Simulation summary

chromium monosilicide(112̄0) (P6₃/mmc), slab thickness = 6.2 Å by LDA (remark: doubtful: it includes the strain energy of another functional's geometry) => surface energy γ 0.4 J/m^2
WMoSe₃Te (P3m1), substitutional phosphorus impurity at the tellurium site, 1/4 substitution by PBE+D3(BJ) => substitution energy E_sub 0.4 eV
Al₂CTe (R3m) by PBEsol (remark: without LO-TO splitting) => top zone-centre optical mode 687 cm⁻¹
HfSSe (P3m1) by HSE06 => calculated direct gap E_g,dir 2.388 eV